DFT results

Rh₃PrC₂ in No. 191 was studied in PBE, where its spin polarization ratio near the Fermi energy equals 73.17 % and its largest local magnetic moment (spin contribution) equals 1.997 μB.
MnGaGe in P4/nmm (+1% biaxial strain in the (100) plane, other dimensions held) was studied in PBE (remark: doubtful), where its spin polarization ratio near the Fermi energy equals 2.46 %.
Co₄CuPd in No. 123 was studied in PBE, where its spin polarization ratio near the Fermi energy equals -78.16 % and its largest local magnetic moment (spin contribution) equals 1.902 μB.
Within PBEsol, Fe₇O₈ in No. 166 (-3% axial strain in the [0001] direction) is found to have a spin polarization ratio near the Fermi energy of -13.22 % and a largest local magnetic moment (spin contribution) of 3.531 μB.
Within r2SCAN+rVV10, CuRh in No. 187 (remark: doubtful) is found to have a spin polarization ratio near the Fermi energy of -49.18 %.
Within r²SCAN, TiCoF₆ in No. 225 (remark: not the ground state) is found to have a spin polarization ratio near the Fermi energy of -100 % and a largest local magnetic moment (spin contribution) of 2.661 μB.
Ga₂Pd₂Ce in No. 129 (+1.5% isotropic strain within the (110) plane) was studied in r²SCAN, where its spin polarization ratio near the Fermi energy equals 56.76 %, its largest local magnetic moment (spin contribution) equals 0.695 μB, its ΔE vs. the undeformed cell equals 1.012 meV atom⁻¹ and its ⟨σ∥⟩ (tension positive) equals 0.759 GPa.
Within PBEsol, Co₅Ir₅Ru₂ in No. 156 is found to have a spin polarization ratio near the Fermi energy of -1.60 % and a largest local magnetic moment (spin contribution) of 1.604 μB.
Within PBE, VCaBaO₄ in No. 107 is found to have a spin polarization ratio near the Fermi energy of 85.43 % and a largest local magnetic moment (spin contribution) of 0.899 μB.
A 2D sheet of WVSe₄ (lattice fixed to that of MoWSe₄) was studied in PBE (remark: doubtful), where its spin polarization ratio near the Fermi energy equals -21.98 %.
Within r²SCAN, Sr2TiRuO6 in P4/mmm (at 6 GPa) (remark: doubtful) is found to have a spin polarization ratio near the Fermi energy of -84.12 % and a largest local magnetic moment (spin contribution) of 1.088 μB.
Within PBEsol, SnRu₂PbO₆ in No. 123 is found to have a spin polarization ratio near the Fermi energy of -4.37 %.
Fe4N in Pm-3m (+1% uniaxial strain along [001]) was studied in PBEsol, where its spin polarization ratio near the Fermi energy equals -35.75 %, its largest local magnetic moment (spin contribution) equals 2.945 μB, its ΔE vs. the undeformed cell equals 0.909 meV atom⁻¹ and its stress along the uniaxial loading direction (positive for tension) equals 2.356 GPa. Experimentally, unstrained Fe4N (Pm-3m) has an ordered moment of 2 μB (for Fe, face-centre site).
MoV₂TaSe₆ in No. 146 ((0001)-plane biaxial strain: +2.25%, cell clamped out of plane) was studied in PBE (remark: doubtful: the average over energy may be far from the value at the Fermi level itself, and can even change the other way), where its spin polarization ratio near the Fermi energy equals 17.65 %.
Within PBEsol, VTiO₄ in No. 7 ((010)-plane biaxial strain: +3%, cell clamped out of plane) (remark: doubtful: the average over energy may be far from the value at the Fermi level itself, and can even change the other way) is found to have a spin polarization ratio near the Fermi energy of 84.57 %.
KCuVN2 in P-4m2 (-1.5% biaxial strain in the (001) plane, other dimensions held) was studied in r²SCAN (remark: doubtful), where its spin polarization ratio near the Fermi energy equals 87.63 % and its largest local magnetic moment (spin contribution) equals 1.097 μB.